InNTi2 MAX phase; DFT (r2SCAN); shear modulus: 97 GPa; elastic modulus: 239 GPa